Computed values

Calculations on the (110) surface of polar orthorhombic (Pmn21) HfO2 (with water at a chemical potential of -1.5 eV from a free molecule's energy at 0 K, lowest termination found) with r²SCAN+rVV10 (remark: not checked against measurements) yield a water coverage of 4.3 H2O per nm². Calculations on the gas-phase reaction Ni(CO)3(PEt3) → Ni(CO)3 + PEt3 with a collision-limit estimate on ωB97M-V//PBE0-D3(BJ) (remark: not checked against measurements; unsure, as CCSD(T) disagrees) yield a log10 of an upper bound on the high-pressure rate constant in s⁻¹ at 200 °C of 4.4, a log10 of an upper bound on the high-pressure rate constant in s⁻¹ at 300 °C of 7.1 and a log10 of an upper bound on the high-pressure rate constant in s⁻¹ at 400 °C of 8.9. With r²SCAN ΔSCF on HSE06 geometries, we obtain for an N atom (bonded to 1 H at 1.05 Å and 3 Si at 1.84 to 1.89 Å; bonded to the added H; 0.1 Å into the amorphous Si4O5N2 from the interface) at interstitial H (charge +1; at the interface) in a stack of Si4O5N2-on-silicon system with (001) substrate orientation (remark: atoms' shifts narrowly missed their lab check; one small model of the interface) a N 1s chemical shift from the average binding energy in the bulk-like region of the amorphous Si4O5N2 in the absence of the defect of 1.61 eV. With r2SCAN meta-GGA, we obtain for a Zn atom (with a share of the trapped electrons; neighbours O at 2.04, 2.11, 2.29 and 2.44 Å; nearest metal Ga at 2.44 Å; 5.19 Å from the defect) at an O vacancy holding one H (charge -1; as H on metal; the missing O was bonded to 2 Ga and 1 Zn; nearest metals Ga at 1.8 Å, Zn at 1.9 Å, Ga at 2.7 Å, Ga at 3.1 Å and Ga at 3.4 Å) in amorphous multicomponent oxide with In, Ga and Zn cations in a mole ratio of 1:1:4 (remark: not checked against measurements; a learned potential made the glass; it may ionize in a larger cell; metals trap two of the electrons, and in HSE06 such forms are almost never as stable as charge +1; without the cell's charged background, about 0.2 eV higher per unit of positive charge; with the core hole its sign may differ) a Zn 1s binding energy shift in the initial-state approximation, relative to the Zn mean in the pristine film of 0.46 eV and a Zn 1s binding energy shift in the initial-state approximation, relative to the same atom without the defect of 0.16 eV.